DFT results

HSE06 run on MoWSiGe3 [Amm2], 1 + 1 superlattice finished: K0 = 204 GPa
PET-OMAD-S (machine-learned potential) run on TaAsP [Cm] finished: K0 = 147 GPa